[r2SCAN meta-GGA] LaPt5Sb (P-1), neutral La vacancy (20-fold site), 42-atom cell: mean radial displacement of the defect's first coordination shell (positive outward) = -0.053 angstrom, maximum host-atom displacement = 0.264 angstrom